Simulation summary

| Crystal | System | Functional | Remark | Quadrupole coupling C_Q of ¹⁷O [MHz] | Field-gradient asymmetry η |
|---|---|---|---|---|---|
| reduced-density amorphous InGaZnO4 (ρ = 5.53 g cm⁻³) | O atom (bonded to 2 In and 1 Ga; 3.21 Å from the defect) at an O vacancy (charge +2; the missing O was bonded to 2 In and 1 Ga; nearest metals In at 2.4 Å, In at 2.5 Å, Ga at 2.9 Å, Ga at 3.0 Å and Zn at 3.1 Å) | r2SCAN | such values missed their lab check; a learned potential made the glass | 5.42 | 0.40 |